First-principles data

We ran DFT (PBEsol) on neutral antisite Ga on the Ti sublattice in HfTiNi$_{2}$Cu$_{2}$Ga$_{2}$ in #115 (supercell size: 32 atoms, reference: pure elements) and found that its formation energy is 1.40 eV.
When orthorhombic dichromium boride (0 1 0) (slab thickness = 7.3 Å) is calculated with TASK, the work function is 3.26 eV. When Cr2B (Fddd) is measured, the work function is 2.46 eV (extrapolated to 0 K from linear high-temperature dependence).
When Sr$_{2}$Si (distrontium silicide) in #62 is calculated with DFT-LDA, the calculated smallest direct gap is 0.235 eV.
When La$_{3}$Ni$_{3}$Au$_{3}$Sn$_{5}$Sb in #3 (distant dopant pair) is calculated with DFT (PBEsol), the density of states within about 0.4 eV of the Fermi level is 0.415 states/eV per atom.
We ran DFT (PBEsol) on MgScGa in #189 and found that its density of states within about 0.2 eV of the Fermi level is 0.265 states/eV per atom, its shear modulus (Hill average) is 53.74 GPa, its Young's modulus (Hill average) is 128.2 GPa, its elastic constant C11 is 129.5 GPa, its elastic constant C12 is 32.69 GPa and its elastic constant C13 is 44.71 GPa.
We ran HSE06 hybrid DFT on HfVO$_{4}$ (1 0 0) in #12 (slab thickness = 6.0 Å) and found that its calculated band gap is 3.10 eV.
We ran rev-vdW-DF2 on the (110) surface of Hf5Te4 in I4/m (22.5 Å film) (remark: doubtful: it includes the strain energy of another functional's geometry) and found that its surface energy is 0.68 J/m2.
When Ir$_{3}$Rh (1 0 0) in #139 (slab thickness = 7.6 Å) is calculated with HSE06 hybrid DFT (remark: doubtful: it includes the strain energy of another functional's geometry), the surface energy is 3.33 J/m2.
When Mg$_{3}$Pb$_{12}$TeS$_{11}$Se$_{3}$ in #8 is calculated with vdW-DF-cx, the calculated widest gap near the Fermi level is 0.531 eV and the calculated gap between filled and empty levels is 0.531 eV.
When neutral antisite P on the Sb sublattice in In$_{4}$P$_{2}$AsSb in #115 (supercell size: 32 atoms, reference: pure elements) is calculated with vdW-DF-cx (remark: doubtful: it includes the strain energy of another functional's geometry), the formation energy is -0.45 eV.
When Cs$_{3}$NaTe$_{4}$ (0 1 0) in #71 (slab thickness = 9.7 Å) is calculated with WC (remark: doubtful: it includes the strain energy of another functional's geometry), the surface energy is 0.33 J/m2.
When a Si-for-Nb substitution in NbB$_{2}$ (niobium diboride) in #164 (substitution level 1/18) is calculated with HSE06 hybrid DFT, the substitution energy is 5.22 eV.
We ran HSE06 hybrid DFT on a Sc-for-Ca substitution in α-PbO2-type calcium dichloride (substitution level 1/8) (remark: doubtful: the cell isn't fully relaxed) and found that its calculated widest gap near the Fermi level is 4.674 eV, its calculated gap between filled and empty levels is 2.123 eV, its net spin moment of the cell is 1 μB and its largest spin moment on one atom is 0.771 μB. Measurements on undoped CaCl2 (Pnnm) find a band gap of 10.5 eV (single crystal, XPS and quantum yield).
We ran SevenNet-l3i5 (machine-learned potential) on TaNbW$_{4}$Mo$_{2}$ in #115 and found that its elastic constant C44 is 59.82 GPa and its Poisson's ratio (Hill average) is 0.398.
When a La-for-Zr substitution in Sr$_{2}$ZrPbO$_{6}$ in #14 (substitution level 1/4) is calculated with DFT (PBEsol), the net spin moment of the cell is 1 μB and the largest spin moment on one atom is 0.099 μB.
We ran HSE06 hybrid DFT on the (100) surface of MgAg2TiSe4 in I-4 (11.8 Å film) and found that its electron affinity is 4.34 eV.